Simulation summary

formula; symmetry; functional; enthalpy of mixing ΔH_mix from the Fddd end members Sc₂WN₄ and Sc₂MoN₄ [meV per atom]
orthorhombic Sc₄MoWN₈; F222, no. 22; HSE06; 0.160